Computed values

O vacancy near the interface of SiO₂ on polar GaN surfaces, 2.5 Å into the amorphous SiO2 from interface 1, the Ga face, (0001), of GaN against SiO2, at a site bonded to 2 Si by r2SCAN meta-GGA (remark: one site in one model; a metastable level in HSE06; a lower state of another sort isn't counted; the defect moves or rebonds away from this site; a charge may be bound only by the small cell; the same calculation in HSE06 missed its lab check) -> transition level above valence band of GaN (+2/+1) 1.81 eV
perovskite SrTiO₃/SrSnO₃ (001) superlattice, 1 and 1 cation planes in turn, stress-free, space group P1 by r²SCAN+rVV10 (remark: not checked against measurements; its symmetry isn't settled) -> effective coordination number of Ti 5.8, largest displacement of Ti from its ideal site 0.08 Å, mean bond length of Sn 2.041 Å, shortest bond of Sn 2.028 Å, effective coordination number of Sn 6, largest displacement of Sn from its ideal site 0.02 Å
Cl atom adsorbed on the Ru(0001) surface by detailed balance with unit sticking on r²SCAN+rVV10//rev-vdW-DF2 (remark: the same calculation in rev-vdW-DF2 missed its lab check on binding energies) -> log10 of the desorption rate constant in s⁻¹ (200 °C) -29.8, log10 of the desorption rate constant in s⁻¹ (300 °C) -22.0, log10 of the desorption rate constant in s⁻¹ (400 °C) -16.6
bare (110) face of tungsten, reaction [C2H3O2]* + MoF6 → F* + [C2H3O2]MoF5* at a full inhibitor layer of acetic acid (bound by AcOH → C2H3O2* + ½ H2; 7.4 per nm²), less one molecule per cell,, 1.48 nm² cell by r²SCAN+rVV10 (remark: not checked against measurements; from a constrained structure, not a true saddle; its electronic state is in doubt; the adsorbed precursor is ionized, so this holds only at about one per cell) -> activation barrier (from the adsorbed state) 2.68 eV
(110) face of silicon in which every outermost atom carries one hydrogen atom, methylsilane adsorbed, 1.25 nm² cell, gas at 10 Pa by transition-state theory on optB88-vdW//r²SCAN+rVV10 (remark: not checked against measurements) -> log10 of the equilibrium fractional coverage by the intact molecule, ignoring reactions (250 °C) -8.2
a shorted capacitor of wurtzite GaN (0001) between N-ended ZrN(111) electrodes, 8 cation planes thick, rock-salt ZrN strained to fit the film, abrupt single-domain model by r²SCAN+rVV10 (remark: not checked against measurements) -> lower principal strain of the electrode to fit the film (positive if tensile) -1.7 %, higher principal strain of the electrode to fit the film (positive if tensile) -1.7 %
amorphous In-Ga-Zn oxide (In:Ga:Zn = 1:3:6), In atom (with a share of the trapped electrons; neighbours O at 2.06, 2.11 and 2.41 Å; nearest metal Zn at 2.57 Å; 2.63 Å from the defect) at interstitial H (charge -1; as a hydroxyl; nearest metals Zn at 2.4 Å, Zn at 2.4 Å, In at 2.6 Å, Zn at 2.7 Å and Zn at 2.7 Å) by HSE06 on r²SCAN geometries (remark: such values missed their lab check, which had only other elements; a learned potential made the glass; metals trap two of the electrons, and in HSE06 such forms are almost never as stable as charge +1) -> quadrupole coupling C_Q of ¹¹⁵In 460 MHz, field-gradient asymmetry η 0.05
the aqueous equilibrium [Ce(HO2)(H2O)6]²⁺ + HO2⁻ ⇌ [Ce(HO2)2(H2O)5]⁺ + H2O, ligand, in any protonation state: peroxide by ωB97M-V/C-PCM//B3LYP-D4 with no outer waters (remark: the same calculation in ωB97M-V/SMD missed its lab check) -> log10 of the binding constant at 25 °C 20.0
excess Co atom in non-crystalline SiO₂, mean over cells' lowest sites by DD-PBE0 on r²SCAN geometries (remark: not checked against measurements; a learned potential made the glass; an electronic state is unsure; this method may prefer other sites) -> transition level above valence band (+1/0) 7.00 eV, transition level above valence band (0/-1) 7.96 eV
B19 Mg₀.₅Cd₀.₅, r2SCAN structure, axes b < a < c by DFT (PBEsol) -> ballistic conductance per area (across the (001) plane) 0.568 ×10¹⁵ S/m², ballistic conductance per area (across the (100) plane) 0.610 ×10¹⁵ S/m², ballistic conductance per area (across the (010) plane) 0.678 ×10¹⁵ S/m², ballistic conductance per area (across the (110) plane) 0.673 ×10¹⁵ S/m², ballistic conductance per area (across the (101) plane) 0.592 ×10¹⁵ S/m², ballistic conductance per area (across the (011) plane) 0.639 ×10¹⁵ S/m²
substrate-free Hf₀.₅Zr₀.₅O₂ film 6 cation layers thick, cut parallel to the (001) plane of the tetragonal P42/nmc crystal, indexed on a 3.6 × 3.6 × 5.2 Å cell, Hf and Zr in alternate planes, with 2 HCl taken up on each face per 26 Å² cell by r²SCAN+rVV10 (remark: not checked against measurements) -> surface energy (mean of both faces, relative to the crystal and free HCl at 0 K) -0.2 J/m2, energy relative to the bulk monoclinic (P21/c) phase and free HCl at 0 K 46.8 meV per cation, energy of the crystal that it was cut from relative to the bulk monoclinic (P21/c) phase 94.5 meV per cation, energy change from the bare film (per HCl taken up, negative if favorable) -1.505 eV
CH3 adsorbed on α-cristobalite SiO2(101) with 4.9 single silanols per nm², coverage 0.61 per nm², intact by HSE06-D3//r²SCAN+rVV10 (remark: the same calculation in r2SCAN+rVV10 missed its lab check) -> adsorption energy (negative if bound) -0.25 eV
SiI₃OC(CH₃)(CHC(CH₃)(O))* → SiI₂OC(CH₃)(CHC(CH₃)(O))* + I* on Ni/Si-terminated NiSi(111) by r²SCAN+rVV10//rev-vdW-DF2 (remark: the same calculation in rev-vdW-DF2 missed its lab check; the barrier may be too low, as DFT didn't follow the whole path) -> energy of the transition state relative to the gas-phase reactant -2.58 eV
In-Ga-Zn oxide (amorphous, 2:1:3 metal atomic ratio), O atom (bonded to 1 In and 3 Zn; 3.20 Å from the defect) at an O vacancy (charge 0; the missing O was bonded to 1 In and 2 Zn; nearest metals In at 1.2 Å, Zn at 2.3 Å, Zn at 2.4 Å, In at 3.0 Å and Zn at 3.1 Å) by r2SCAN meta-GGA (remark: not checked against measurements; a learned potential made the glass; includes a lasting rearrangement of the glass; with the core hole its sign may differ) -> initial-state O 1s binding-energy shift (relative to its element's mean in the defect-free film) -0.03 eV, initial-state O 1s binding-energy shift (relative to the same atom without the defect) -0.01 eV
gaseous TeI4, name: tellurium tetraiodide by CCSD(T)//ωB97X-D3(BJ) (remark: not checked against measurements; probably a little low, as the bonds to iodine come out too short) -> vertical electron affinity 2.34 eV, anion vertical detachment energy 3.83 eV
the reaction CH2CHC* → CHCHC* + H* on Si-terminated TaSi2(10-12) by RPBE//rev-vdW-DF2 (remark: the surface itself rearranges) -> activation barrier from the adsorbed reactant 0.67 eV
amorphous InGaZnO₄ quenched at 3 K/ps, In atom (with a share of the trapped electrons; neighbours O at 2.11, 2.26, 2.28 and 2.52 Å; nearest metal Ga at 2.64 Å; 2.87 Å from the defect) at interstitial H (charge -1; as a hydroxyl; nearest metals Ga at 2.4 Å, Ga at 2.4 Å, In at 2.6 Å, In at 2.7 Å and In at 2.9 Å) by r2SCAN meta-GGA (remark: not checked against measurements; a learned potential made the glass; metals trap two of the electrons, and in HSE06 such forms are almost never as stable as charge +1; without the cell's charged background, about 0.2 eV higher per unit of positive charge; with the core hole its sign may differ) -> initial-state In 1s binding-energy shift (relative to its element's mean in the defect-free film) 0.15 eV, initial-state In 1s binding-energy shift (relative to the same atom without the defect) 0.17 eV
polar orthorhombic (Pca21) HfO2 with In on 3.12% of the cation sites and Nb on 3.12% of the cation sites, stress-free, one quasi-random Hf30InNbO64 cell, single domain, axis 1 the long one and 3 along the polarization as counted from fluorite by DFT (PBEsol) (remark: not checked against measurements) -> piezoelectric constant d33 -1.9 pm/V, piezoelectric constant d31 -3.2 pm/V, piezoelectric constant d32 -1.8 pm/V, piezoelectric constant d15 -2.8 pm/V, piezoelectric constant d24 7.7 pm/V, piezoelectric constant d33,f of a clamped film (along c) -3.50 pm/V
bimolecular gas-phase exchange MoF₆ + AlCl₃ → MoClF₅ + AlCl₂F by PW6B95-D3(BJ)//ωB97X-D3(BJ) (ωB97X-V for some structures) (remark: not checked against measurements) -> transition-state enthalpy at 298 K (relative to the separated reactants, singlet path, step 1 of 2) -26.5 kJ/mol
Te on Se's site in free-standing monolayer GaSe by HSE06 hybrid DFT (remark: not checked against measurements) -> formation energy when neutral (from solid Te and solid Se) 0.58 eV
clean (110)-oriented RuAl surface, O atom (in CO; bonded to C) of reacted COS (split into CO (on Ru) and S (on Al and Ru)), coverage 1.00 per nm² by r²SCAN on r²SCAN+rVV10 geometries (remark: other products may be lower) -> Bader charge of O (ground state) -1.16 e, Bader charge of O (with the core hole, counting its charge) -0.73 e, adsorbate's gain of Bader electrons with the core hole (which overstates the charge transfer) 0.95
reactant complex of the gas-phase protolysis MoO2Cl2 + (CH3)3CNH2 → MoO2((CH3)3CNH)Cl + HCl, singlet by ωB97M-V//ωB97X-D3(BJ) (remark: not checked against measurements) -> enthalpy at 298 K relative to the separated reactants -83.6 kJ/mol
B11 TiCu by RPBE + Boltzmann transport (remark: the same calculation in r2SCAN missed its lab check) -> phonon-limited resistivity at 373 K (along a) 22.2 μΩ cm, phonon-limited resistivity at 373 K (along c) 31.1 μΩ cm, phonon-limited resistivity at 373 K (averaged over directions) 24.5 μΩ cm
reaction Co(cyclo[CCHCHCHCH])(CO)2* → Co(CO)2* + cyclo[CCHCHCHCH]* on Co/Si-terminated CoSi(100) by optB88-vdW//rev-vdW-DF2 (remark: this method puts whole depositions too far uphill) -> reaction energy (each species adsorbed separately) 0.13 eV